## Sc2MgGeC in P4/mmm, no. 123
DFT-r2SCAN results
average Bader volume per Sc atom: 11.3 Å³
average Bader volume per Mg atom: 5.8 Å³
average Bader volume per Ge atom: 36.9 Å³
average Bader volume per C atom: 19.4 Å³

## Hf2Nb4Al3C3 in C2/c, no. 15
DFT-r2SCAN results
average Bader volume per Hf atom: 14.0 Å³
average Bader volume per Nb atom: 14.7 Å³
average Bader volume per Al atom: 19.7 Å³
average Bader volume per C atom: 11.8 Å³

## RhPdZnIn in F-43m, no. 216
DFT-r2SCAN results
average Bader volume per Rh atom: 17.8 Å³
average Bader volume per Pd atom: 17.1 Å³
average Bader volume per Zn atom: 11.7 Å³
average Bader volume per In atom: 14.5 Å³

## MnScAlS4 in Imma, no. 74
DFT-r2SCAN results
average Bader volume per Mn atom: 11.2 Å³
average Bader volume per Sc atom: 10.0 Å³
average Bader volume per Al atom: 5.6 Å³
average Bader volume per S atom: 28.2 Å³

## GdCoAl5 in P4/mmm, no. 123
DFT-r2SCAN results
average Bader volume per Gd atom: 17.5 Å³
average Bader volume per Co atom: 30.5 Å³
average Bader volume per Al atom: 14.4 Å³

## WCo3Ni4 in I4/mmm
DFT-r2SCAN results
average Bader volume per W atom: 13.2 Å³
average Bader volume per Co atom: 10.8 Å³
average Bader volume per Ni atom: 11.0 Å³

## fcc yttrium
DFT-r2SCAN results
average Bader volume per Y atom: 31.4 Å³

## Rb3K4LiI8 in R-3m, no. 166
r²SCAN+rVV10 results
average Bader volume per Rb atom: 29.4 Å³
average Bader volume per K atom: 23.3 Å³
average Bader volume per Li atom: 5.4 Å³
average Bader volume per I atom: 62.8 Å³